| Compound | Space group | Case | Method | Remark | Result |
|---|---|---|---|---|---|
| Pd7In | I4/mmm | - | SCAN | - | density of electronic states g(E) within roughly 0.2 eV on either side of the Fermi level 1.203 states/eV per atom |
| Cr5PtPdNi3 | Amm2 | - | DFT (PBEsol) | doubtful | density of electronic states g(E) within roughly 0.2 eV on either side of the Fermi level 1.113 states/eV per atom; spin polarization near the Fermi level 25.29 %; maximum local spin moment 2.236 Bohr magnetons |
| ordered Mg0.5Zn0.5S0.5Se0.5 | P2/m | at 9 gigapascals | vdW-DF3-opt1 | - | density of electronic states g(E) within roughly 0.2 eV on either side of the Fermi level 0.178 states/eV per atom |
| LaOs2In2B | P4/mmm | - | HSE06 hybrid DFT | - | density of electronic states g(E) within roughly 0.2 eV on either side of the Fermi level 0.192 states/eV per atom |